Calculated properties

Q: What does RPBE//rev-vdW-DF2 give for the reaction RuCl2(CO)3* + BH2* → RuCl(CO)3* + BH2Cl* on Ru(0001) (remark: this method puts whole depositions too far uphill)?
A: The reaction energy with each species adsorbed separately is -0.34 eV.